Computed values

| Compound | System | Theory | Minimum bond distance r<sub>min</sub>(Co–Co) [Å] | max. Co-Co bond distance [Å] | Length of the Co-N bond to the adsorbed species [Å] |
|---|---|---|---|---|---|
| bare Co(0001) surface | surface Co atom (bonded to 9 Co, and to N of the adsorbate; 0.2 Å above the adsorbate-free surface's top heavy atom) beside intact adsorbed BuNH2, at a coverage of 1.19/nm² | r2SCAN+rVV10 | 2.49 | 2.53 | 2.10 |